Computed values

Hf₄Ti₃C₂N₅ (space group R3m) / r²SCAN / DOS near E_F (about ±0.4 eV) 0.302 states/eV per atom